Computed values

Task: estimate the rev-vdW-DF2 result for CO adsorbed on CO-covered Ir(211) (initial coverage 9.1 per nm²) (1.09 nm² surface supercell).
Answer: shortest C-Ir distance (adsorbate C, surface Ir) 1.86 Å and d_C–O of the adsorbed species 1.16 Å